{"formula": "an O vacancy with added N near the interface of amorphous Al2O3 on amorphous InGaZnO4", "case": "2.5 Å into the amorphous InGaZnO4 from interface 2", "xc": "HISS", "remark": "one site in one model; a nearby site is lower; a lower state of another sort isn't counted; a lower structure may be missing; includes a wider rearrangement of the stack; not checked against measurements", "energy released on binding a free N atom, with the defect in charge state +2 both before and after [eV]": 4.05}
{"formula": "V_O with added N near the a-SiO2/a-InGaZnO4 interface (model 2)", "case": "depth in a-InGaZnO4 = 2.3 Å, relative to interface 1", "xc": "HSE06 hybrid DFT", "remark": "one site in one model; includes a wider rearrangement of the stack; not checked against measurements", "energy released on binding a free N atom, with the defect in charge state +1 both before and after [eV]": 4.60, "energy released on binding a free N atom, with the defect in charge state 0 both before and after [eV]": 4.28}